reduced-density amorphous InGaZnO4 (ρ = 5.24 g cm⁻³), In atom (bonded to 5 O; 3.33 Å from the defect) at an O vacancy holding one H (charge +1; as H on metal; the missing O was bonded to 1 In, 1 Ga and 1 Zn; nearest metals Zn at 1.8 Å, In at 2.0 Å, Ga at 2.8 Å, Zn at 3.0 Å and Zn at 3.3 Å) / r2SCAN (remark: such values missed their lab check, which had only other elements; a learned potential made the glass; the structure isn't a minimum in HSE06) / ¹¹⁵In NQCC (C_Q) -168 MHz / EFG tensor asymmetry 0.20